Crystal, Case, Functional, Remark, "Trap energy above the o-Hf0.5Zr0.5O2 valence band maximum, +1/0 transition [eV]", "Trap energy above the o-Hf0.5Zr0.5O2 valence band maximum, 0/-1 transition [eV]"
hydrogen at an interstitial site near the junction of orthorhombic-phase Hf0.5Zr0.5O2(100) and amorphous Al2O3, "distance to interface 2 = 2.1 Å, in a-Al2O3, CN(O) = 1 at q = +1, CN(Al) = 1 at q = -1", HISS, one site in one model; a metastable level in HSE06; the same calculation in HSE06 missed its lab check, 6.40, 2.79